Simulation summary

crystal  space group  functional  E$_f$ [eV/atom]  observed
orthorhombic V$_2$GaSn$_2$  #64  DFT (PBE)  -0.12  -
orthorhombic TiCu$_4$Be  #36  r2SCAN meta-GGA  -0.10  -
hexagonal SmBi$_3$  #194  r²SCAN+rVV10  -0.46  -
orthorhombic Er$_3$O$_4$I  #63  DFT (PBE)  -3.26  -
alpha-lanthanum sulfide  -  DFT (PBE)  -2.20  formation enthalpy = -1287 kJ/mol (orthorhombic)
Fe7O10  C2/m  r2SCAN meta-GGA  -1.59  -
orthorhombic ThTi$_2$N$_4$  #57  r2SCAN meta-GGA  -1.69  -
hexagonal KTaSe$_3$  #186  DFT (PBE)  -0.94  -
hexagonal W$_2$Be$_2$C$_3$  #194  r2SCAN meta-GGA  -0.21  -
KNiPdF5  Amm2  r²SCAN+U  -2.14  -
orthorhombic iron(II,III) oxide (Fe$_3$O$_4$)  #74  r²SCAN+U  -1.65  Fe3O4 (magnetite, Fd-3m): formation enthalpy = -1.655 eV/atom (298 K)
EuMnSbF  P4/nmm  r2SCAN meta-GGA  -2.00  -
orthorhombic Li$_2$Pt$_3$S$_4$  #71  r²SCAN+rVV10  -0.68  -
hexagonal Cs$_2$RbAs  #194  r²SCAN+rVV10  -0.46  -
rhombohedral Y$_2$PF$_2$  #166  r²SCAN+rVV10  -2.92  -
monoclinic AcCoO$_3$  #15  r²SCAN+U  -2.54  -
tetragonal SiAs$_2$O$_5$  #113  r²SCAN+rVV10  -1.86  -
hexagonal BaAlSn  #187  r²SCAN+rVV10  -0.58  -
trigonal cobalt(II) fluoride (CoF$_2$)  #164  r²SCAN+rVV10  -2.21  CoF2 (P42/mnm): formation enthalpy = -157 kcal/mol (298 K)
cubic Rb$_2$BeMnF$_6$  #225  r2SCAN meta-GGA  -3.03  -
tetragonal KBS$_2$O$_8$  #81  r2SCAN meta-GGA  -1.71  -
hexagonal PbThF$_6$  #174  r²SCAN+rVV10  -3.75  -
cubic zinc nitride (Zn$_3$N$_2$)  #224  HSE06 hybrid DFT  0.40  Zn3N2 (cubic, Ia-3): formation enthalpy = -22.6 kJ/mol, or -0.0468 eV/atom (298 K)
tetragonal LaGa$_4$  #139  r2SCAN meta-GGA  -0.56  -
tetragonal Fr$_2$PdBr$_4$  #139  r2SCAN meta-GGA  -1.35  -
trigonal Cs$_2$UTiSe$_6$  #164  r2SCAN meta-GGA  -1.37  -
orthorhombic Ta$_3$Re$_2$GeSi$_2$  #63  r2SCAN meta-GGA  -0.28  -
SrYb2I6  P-62m  r²SCAN+rVV10  -1.68  -
rhombohedral Ba$_2$CdTeO$_6$  #148  DFT (PBE)  -1.90  -
Ca2CoFeO5  Ima2  r²SCAN+U  -2.29  -
hexagonal Ba$_3$Zn$_2$AlSi$_3$  #189  r2SCAN meta-GGA  -0.47  -
SrCd3O4  Pm-3m  HSE06 hybrid DFT  -1.43  -